wurtzite-structure Al0.67Sc0.33N with 18.8% cation-site occupancy by titanium and 6.25% charge-compensating metal-site vacancies, fully relaxed, single Al20Sc16Ti9N48 SQS by DFT-r2SCAN → clamped static relative permittivity perpendicular to the c axis 12.08, ε_zz (static, z ∥ c) at constant strain 34.76
AlN (wurtzite), Zn content 25% and Zr content 25% of cation sites, fully relaxed, single Al24Zn12Zr12N48 SQS by DFT-PBEsol → clamped static relative permittivity perpendicular to the c axis 11.79, ε_zz (static, z ∥ c) at constant strain 19.66
wurtzite GaN with Sc on 33.3% of the cation sites, (0001) film at -3% biaxial strain, one quasi-random Ga32Sc16N48 cell by r2SCAN+rVV10 (remark: not checked against measurements) → clamped static relative permittivity perpendicular to the c axis 10.23, ε_zz (static, z ∥ c) at constant strain 11.70
wurtzite GaN:Sc with 25% cation substitution and Sc columns running along the c axis, variable-cell relaxation to zero stress, Ga36Sc12N48 supercell by DFT-r2SCAN (remark: not checked against measurements) → clamped static relative permittivity perpendicular to the c axis 10.50, ε_zz (static, z ∥ c) at constant strain 12.21
wurtzite AlN with B on 16.7% of the cation sites, with the dopants filling adjacent basal planes in turn, stress-free, Al40B8N48 cell by DFT-r2SCAN → clamped static relative permittivity perpendicular to the c axis 8.51, ε_zz (static, z ∥ c) at constant strain 9.46
AlN (wurtzite), Zn content 8.33% and Zr content 8.33% of cation sites, (0001) film, +2% biaxial strain, one Al40Zn4Zr4N48 SQS by DFT (LDA) (remark: not checked against measurements) → clamped static relative permittivity perpendicular to the c axis 9.52, ε_zz (static, z ∥ c) at constant strain 13.02
wurtzite-type AlN with chromium substituted on 25% of the cation sites, fully relaxed, single Al36Cr12N48 SQS by DFT-HSE06 → clamped static relative permittivity perpendicular to the c axis 11.22, ε_zz (static, z ∥ c) at constant strain 12.66
wurtzite-structure GaN with 18.8% cation-site occupancy by germanium and 6.25% charge-compensating metal-site vacancies, fully relaxed, single Ga36Ge9N48 SQS by r2SCAN+rVV10 (remark: not checked against measurements) → clamped static relative permittivity perpendicular to the c axis 9.74, ε_zz (static, z ∥ c) at constant strain 10.81